At the r²SCAN level, the GdNiGa$_{3}$Ge (001) surface (space group I4mm) shows a ΔE$_{ads}$ of undissociated N$_{2}$ at the r²SCAN level of -0.33 eV. At the r²SCAN level, the EuRhIn (101) surface (space group Pnma) shows a ΔE$_{ads}$ of undissociated N$_{2}$ at the r²SCAN level of -1.07 eV. At the r²SCAN level, the TbDyC$_{4}$ (10$\bar{1}$) surface (space group C2/m) shows a ΔE$_{ads}$ of undissociated N$_{2}$ at the r²SCAN level of -0.31 eV. According to r²SCAN, the Mo$_{12}$NiSi$_{3}$ (001) surface (space group Pmmm) has a ΔE$_{ads}$ of undissociated N$_{2}$ at the r²SCAN level of -1.70 eV.